DFT results

Crystal, Symmetry, Theory, Result
Ca9Ge3N2, "P-3m1, #164", r²SCAN, ρλ figure of merit along the worst transport axis 45.9 ×10⁻¹⁶ Ω m²; spin polarization P of the electric current -9 %
Nb2MoCu, "P4/mmm, #123", r²SCAN, ρλ figure of merit along the worst transport axis 9.72 ×10⁻¹⁶ Ω m²
Pd6Ag2Sn, "C2/m, #12", r²SCAN, ρλ figure of merit along the worst transport axis 16.3 ×10⁻¹⁶ Ω m²
ThPtH, "P21/m, #11", r²SCAN, ρλ figure of merit along the worst transport axis 20.9 ×10⁻¹⁶ Ω m²
Sc3Cu2Ga, P-3m1, r²SCAN, ρλ figure of merit along the worst transport axis 14.8 ×10⁻¹⁶ Ω m²
TaNb4C5, "Immm, #71", r²SCAN, ρλ figure of merit along the worst transport axis 8.21 ×10⁻¹⁶ Ω m²
Y2AuZn5, "Cmcm, #63", r²SCAN, ρλ figure of merit along the worst transport axis 35.3 ×10⁻¹⁶ Ω m²
CaSc4Ag5, P4/mmm, r²SCAN, ρλ figure of merit along the worst transport axis 19.9 ×10⁻¹⁶ Ω m²
Mg2Cu3P, "P63/mmc, #194", r²SCAN, ρλ figure of merit along the worst transport axis 34.3 ×10⁻¹⁶ Ω m²
CaYAuSi3, "Fmmm, #69", r²SCAN, ρλ figure of merit along the worst transport axis 28.6 ×10⁻¹⁶ Ω m²
Sc13Mg2, P-1, r²SCAN, ρλ figure of merit along the worst transport axis 39.3 ×10⁻¹⁶ Ω m²; spin polarization P of the electric current 17 %
Y2Rh5CuB2, "P4/mbm, #127", r²SCAN, ρλ figure of merit along the worst transport axis 28.3 ×10⁻¹⁶ Ω m²
PdGaSb, P42/mmc, r²SCAN, ρλ figure of merit along the worst transport axis 14.6 ×10⁻¹⁶ Ω m²
ScTiSb, "I4/mmm, #139", r²SCAN, ρλ figure of merit along the worst transport axis 36.7 ×10⁻¹⁶ Ω m²
Ni12Al3Si, "P4/mmm, #123", r²SCAN, ρλ figure of merit along the worst transport axis 18.4 ×10⁻¹⁶ Ω m²; spin polarization P of the electric current 13 %
Ba2Pd2Cu, "Immm, #71", r²SCAN, ρλ figure of merit along the worst transport axis 43.9 ×10⁻¹⁶ Ω m²
Ni3In, I4/mmm, r²SCAN, ρλ figure of merit along the worst transport axis 17.4 ×10⁻¹⁶ Ω m²
CoPd4Pt, "C2/m, #12", r²SCAN, ρλ figure of merit along the worst transport axis 10.1 ×10⁻¹⁶ Ω m²; spin polarization P of the electric current 21 %
NbNi8, "I4/mmm, #139", r²SCAN, ρλ figure of merit along the worst transport axis 9.60 ×10⁻¹⁶ Ω m²; spin polarization P of the electric current 9 %
LaIrAl3, "I4mm, #107", r²SCAN, ρλ figure of merit along the worst transport axis 24.1 ×10⁻¹⁶ Ω m²
TiNbPdAl, P4mm, r²SCAN, ρλ figure of merit along the worst transport axis 22.4 ×10⁻¹⁶ Ω m²
CoPt5Sb, P4/mmm, r²SCAN, ρλ figure of merit along the worst transport axis 17.4 ×10⁻¹⁶ Ω m²
Ta4SiC2As, P-6m2, r²SCAN, ρλ figure of merit along the worst transport axis 20.5 ×10⁻¹⁶ Ω m²
Cu5Au4, "I4/mmm, #139", r²SCAN, ρλ figure of merit along the worst transport axis 10.6 ×10⁻¹⁶ Ω m²